First-principles data

We ran DFT (LDA) on CaMg2Sb2 (P-3m1) and found that its hole effective mass (harmonic mean over directions) is 0.209 m_e.
We ran HLE17 on InZnAgTe₂Se (#1) (remark: doubtful) and found that its hole effective mass (harmonic mean over directions) is 0.839 m_e.
When InCs₂P (#38) is calculated with revTPSS, the hole effective mass (harmonic mean over directions) is 1.345 m_e.
We ran DFT-r2SCAN on Ga₂Al₂GeAs₂Se (#5) and found that its hole effective mass (harmonic mean over directions) is 0.267 m_e, its maximum zone-centre vibrational frequency of the computational cell is 378.9 cm^-1 and its E_mix (ref. Ga₄GeAs₂Se and Al₄GeAs₂Se, both I4̄2m) is 0.364 meV per atom.
We ran DFT-r2SCAN on magnesium boronitride (Mg₃BN₃) (#123) (remark: doubtful) and found that its hole effective mass (harmonic mean over directions) is 1.045 m_e.
We ran DFT-r2SCAN on Ga₂Na₂S₂TeSe (#6) and found that its hole effective mass (harmonic mean over directions) is 0.657 m_e.
When In₂Sb₂TeSe₅ (#6) is calculated with HSE06+D3(BJ), the hole effective mass (harmonic mean over directions) is 0.358 m_e and the E_mix (ref. InSbTe₃ and InSbSe₃, both R3m) is 22.38 meV per atom.
We ran DFT-PBEsol on Na2LaBiTe4 (P2/m) (remark: doubtful) and found that its hole effective mass (harmonic mean over directions) is 0.380 m_e.
We ran mBJ on Y2TiMoO8 (I-4) (remark: doubtful) and found that its hole effective mass (harmonic mean over directions) is 3.284 m_e.
We ran DFT-r2SCAN on In₂HgSe₂Te₂ (#5) and found that its hole effective mass (harmonic mean over directions) is 0.211 m_e.
When ThCaRbCsSe₄ (#10) is calculated with r²SCAN+rVV10 (remark: doubtful), the hole effective mass (harmonic mean over directions) is 0.743 m_e.
We ran DFT-PBEsol on SnPbK₂Sb₂ (#156) (remark: doubtful: the gap is so narrow that the bands may be inverted) and found that its hole effective mass (harmonic mean over directions) is 0.259 m_e.
We ran DFT-r2SCAN on GaAuZr (#216) and found that its hole effective mass (harmonic mean over directions) is 0.557 m_e, its G_VRH is 54.46 GPa, its Hill-averaged Young's modulus is 143.3 GPa, its elastic stiffness c11 is 179.7 GPa and its elastic stiffness c12 is 104.0 GPa.
When K₂RbCsBr₄ (#10) is calculated with DFT-PBEsol, the hole effective mass (harmonic mean over directions) is 1.467 m_e, the G_VRH is 7.00 GPa, the Hill-averaged Young's modulus is 18.01 GPa, the VRH Poisson's ratio is 0.286 and the longitudinal acoustic velocity (polycrystalline average) is 2.675 km s⁻¹.
We ran r²SCAN+rVV10 on AlIn₅As₃P₃ (#156) and found that its hole effective mass (harmonic mean over directions) is 0.138 m_e.
When AcScSeO6 (P312) is calculated with mTASK, the hole effective mass (harmonic mean over directions) is 1.276 m_e.
When Mg2HgZn3Te6 (P3m1) is calculated with TASK, the hole effective mass (harmonic mean over directions) is 0.352 m_e.
When Ca₂SrN₂ (#164) is calculated with r²SCAN+rVV10, the hole effective mass (harmonic mean over directions) is 1.435 m_e.
We ran DFT-r2SCAN on Ga₂InAg₃O₆ (#12) (remark: doubtful) and found that its hole effective mass (harmonic mean over directions) is 0.743 m_e.
When BiNaK₂ (#216) is calculated with mTASK, the hole effective mass (harmonic mean over directions) is 0.746 m_e.
When Rb2AgF3 (Immm) is calculated with DFT-PBEsol (remark: doubtful), the hole effective mass (harmonic mean over directions) is 4.540 m_e.
When CaKAs (#129) is calculated with mBEEF (remark: doubtful), the hole effective mass (harmonic mean over directions) is 3.018 m_e.
We ran r²SCAN+rVV10 on Sc4Se4TeS (C2/m) and found that its hole effective mass (harmonic mean over directions) is 0.341 m_e.
When TaAgTlKSe₄ (#23) is calculated with r²SCAN+D3(BJ)-ATM, the hole effective mass (harmonic mean over directions) is 0.923 m_e.